DFT results

Ga1 Mg1 O4 Sc1 [R3m] by PBE → E_f -2.72 eV per atom
Mo1 S8 Ti1 W2 [P3m1] by PET-OMat-S (machine-learned potential) (remark: doubtful: it includes the strain energy of another functional's geometry) → E_f -0.89 eV per atom